Formula  Symmetry  Theory  Remark  Result
NiCoZr4  I422  LDA  -  volume 17.1 A^3/atom
AuPd2Sc3  P4/mmm  MACE-MPA-0 (machine-learned potential)  without LO-TO splitting  ω_max(Γ) 187 cm^-1
Ir2WSi2  P-3m1  PBEsol  -  electronic DOS in a window of about ±0.2 eV centered on the Fermi energy 0.717 states/eV per atom; polycrystalline shear modulus in the Voigt-Reuss-Hill approximation 66.00 GPa; VRH Young's modulus 181.5 GPa; elastic constant C11 372.6 GPa; elastic constant C12 189.7 GPa; elastic constant C13 191.0 GPa
SbTe2Se3  Pm  PBEsol  -  electronic DOS in a window of about ±0.4 eV centered on the Fermi energy 0.441 states/eV per atom; highest Gamma-point phonon wavenumber of the calculated cell 183.2 cm^-1